Simulation summary

formula, symmetry, case, method, remark, result
InAl2GaO6, Cm, -, HSE06, -, average distance between Al and its 4 nearest neighbours 1.855 Å; average distance between Ga and its 4 nearest neighbours 1.835 Å
Ta2Zr2SiGe, "Imma, No. 74", "(001) plane strained biaxially by +2%, remaining dimensions unchanged", PBEsol, without LO-TO splitting, highest phonon wavenumber at q = 0 (without LO–TO splitting) 334 cm⁻¹
W2MgCaO8, "I-4, No. 82", -, r2SCAN, doubtful: the cell and its end members may not have kept one structure, CaWO4–MgWO4 mixing energy (I41/a endmembers as reference) 19.35 meV per atom
PtNb, "Pmma, No. 51", -, r2SCAN, -, formation energy -0.70 eV/atom